## Hf2SrBaO6 (Fm-3m)
MACE-MPA-0 (machine-learned potential) results
ΔE relative to the P4/mmm ordered structure (33% unlike pairs): 3.259 meV per atom

## BST50 (BaSrTi2O6) (P4/mmm), P4/mmm chemical order, 67% hetero-pairs
SevenNet-l3i5+D3(BJ) (machine-learned potential) results
ΔE relative to the P4/mmm ordered structure (33% unlike pairs): 3.336 meV per atom

## RhVHf2 (I41/amd)
GGA-PBEsol results
remark: doubtful
ΔE relative to the P4/mmm ordered structure (33% unlike pairs): 6.278 meV per atom

## Hf2MnCo (P4/mmm), P4/mmm order with 67% unlike pairs
r²SCAN results
remark: doubtful: it includes the strain energy of another functional's geometry
ΔE relative to the P4/mmm ordered structure (33% unlike pairs): 14.79 meV per atom

## barium iron niobate (Ba2FeNbO6) (I4/mmm)
revTPSS results
remark: doubtful: it includes the strain energy of another functional's geometry
ΔE relative to the P4/mmm ordered structure (33% unlike pairs): -19.59 meV per atom